Computed values

| crystal | space group | method | result |
|---|---|---|---|
| Au1 Br2 Cl1 Na4 | P2/m | r2SCAN+D4 | atomic volume 25.1 A^3/atom |
| Hf2 Ir1 O8 V1 | Cmm2 | HSE06 | calculated band gap Eg 1.07 eV |